DFT results

[r²SCAN+U] MnAl2TeO8 [No. 65]: percent change of axes for 1 percent of volume (a) = 0.29, percent change of axes for 1 percent of volume (b) = 0.52, percent change of axes for 1 percent of volume (c) = 0.19
[r²SCAN] MgTa2O6 [Pbcn]: percent change of axes for 1 percent of volume (a) = 0.32, percent change of axes for 1 percent of volume (b) = 0.41, percent change of axes for 1 percent of volume (c) = 0.27
[r²SCAN] Pd2NbAl [P4/mmm]: percent change of axes for 1 percent of volume (a) = 0.35, percent change of axes for 1 percent of volume (c) = 0.30
[r²SCAN] Cu2CdSiTeS3 [No. 8]: percent change of axes for 1 percent of volume (a) = 0.30, percent change of axes for 1 percent of volume (b) = 0.31, percent change of axes for 1 percent of volume (c) = 0.37
[r²SCAN+rVV10] ordered GeSe0.25S0.75 [No. 2]: percent change of axes for 1 percent of volume (a) = 0.34, percent change of axes for 1 percent of volume (b) = 0.33, percent change of axes for 1 percent of volume (c) = 0.40
[r²SCAN+rVV10] Sb3TeS6 [P21/m]: percent change of axes for 1 percent of volume (a) = 0.01, percent change of axes for 1 percent of volume (b) = 0.12, percent change of axes for 1 percent of volume (c) = 0.55
[r²SCAN] double perovskite Ca2AlNbO6: percent change of axes for 1 percent of volume (a) = 0.32, percent change of axes for 1 percent of volume (b) = 0.34, percent change of axes for 1 percent of volume (c) = 0.34
[r²SCAN+rVV10] Bi2Sb2S3 [No. 166]: percent change of axes for 1 percent of volume (a) = 0.05, percent change of axes for 1 percent of volume (c) = 0.91
[r²SCAN+rVV10] Ba2ZnAsN [No. 11]: percent change of axes for 1 percent of volume (a) = 0.35, percent change of axes for 1 percent of volume (b) = 0.25, percent change of axes for 1 percent of volume (c) = 0.44
[r²SCAN] ScSn2 [I41/amd]: percent change of axes for 1 percent of volume (a) = 0.25, percent change of axes for 1 percent of volume (c) = 0.50
[r²SCAN] MnPdGe [No. 189]: percent change of axes for 1 percent of volume (a) = 0.18, percent change of axes for 1 percent of volume (c) = 0.65
[r²SCAN] Zr8C5N3 [No. 166]: percent change of axes for 1 percent of volume (a) = 0.33, percent change of axes for 1 percent of volume (c) = 0.33